Simulation summary

With LAK on r2SCAN geometries, we obtain for a Zn atom (bonded to 3 O; 2.72 Å from the defect) at interstitial H (charge +1; as a hydroxyl; nearest metals Ga at 2.3 Å, Zn at 2.5 Å, Zn at 2.7 Å, In at 2.8 Å and In at 3.5 Å) in amorphous InGaZnO4 (cooled at 270 K/ps) (remark: such values missed their lab check; a learned potential made the glass; includes a lasting rearrangement of the glass) a quadrupole coupling C_Q of ⁶⁷Zn of 49.8 MHz.